Computed values

Within r2SCAN+rVV10, the band of the Si-O stretch of OH bonded to Si (mixed with the bend of OH bonded to Si; motion of the slab's own bonds; the lower in wavenumber of 2 such; one mode per cell) at the reacting site before the step O-MoCl4* + SiH4 → O-MoHCl3* + SiH3Cl (earlier: MoCl5 binds at O-H and loses Cl as HCl) on Q³ α-cristobalite SiO2(101) surface (4.9 SiOH nm⁻²) (simulation cell of 1.6 nm²) (remark: not checked against measurements) is found to have an infrared intensity (per cell, field normal to the surface) of 18 km/mol.
The band of the rock of NH2 bonded to Si (the higher in wavenumber of 2 such; 2 modes per cell) at the reacting site after the step N-H* + HfCl4 → N-HfCl3* + HCl on β-Si3N4(10-10) with NH2 and NH coverages of 4.5 and 4.5 nm⁻² (simulation cell of 1.3 nm²) was studied in DFT-PBEsol (remark: not checked against measurements; the product may have lower forms; rough, from few k-points), where its infrared intensity (per cell, summed over both in-plane directions) equals 430 km/mol.